Simulation summary

DFT (r2SCAN) run on HfNbC₂ (space group C2/m) finished: formation enthalpy = -0.88 eV/atom
DFT (r2SCAN) run on Lu12Ta3TcO28 (space group C2) finished: formation enthalpy = -3.54 eV/atom
DFT (r2SCAN) run on InGaTe₃ (space group Cc) finished: formation enthalpy = -0.42 eV/atom
r2SCAN+rVV10 run on RbSnTe3 (space group P-1) finished: formation enthalpy = -0.55 eV/atom